DFT results

PBE+rVV10L run on GeSSe, two-dimensional crystal (remark: doubtful: the gap is so narrow that the bands may be crossed or inverted) finished: calculated band gap = 0.04 eV
SevenNet-l3i5 (machine-learned potential) run on Ga₂AgLi [Fm3̄m, no. 225] finished: volume per atom = 17.2 A^3/atom
MACE-MPA-0 (machine-learned potential) run on Nb₂CrN₃ [I4/mmm, no. 139] (remark: not the ground state) finished: formation enthalpy = -0.75 eV/atom
DFT (PBEsol) run on Pd₂CaAs₂ [I4/mmm, no. 139] finished: density of states within about 0.2 eV of the Fermi energy = 0.384 states/eV per atom
r2SCAN meta-GGA run on VPd₂O₄ [P4₂/mbc, no. 135] finished: maximum site-projected spin moment = 1.430 Bohr magnetons
r2SCAN meta-GGA run on mohite (dicopper tin trisulfide), (001)-plane biaxial strain: +2.4%, cell clamped out of plane finished: ⟨dNN⟩ = 2.349 angstrom, shortest Cu–neighbor distance in the first coordination shell = 2.318 angstrom, longest Cu bond length in the first coordination shell = 2.395 angstrom
r2SCAN meta-GGA run on Zr₂PbCaO₆ [Pmm2, no. 25] finished: formation enthalpy = -3.09 eV/atom
MACE-MPA-0 (machine-learned potential) run on Sc2TaNbO8 [P2], +1.2% uniaxial strain along [100] finished: ΔE vs. the undeformed cell = 0.826 meV atom⁻¹, tension-positive uniaxial stress = 1.858 GPa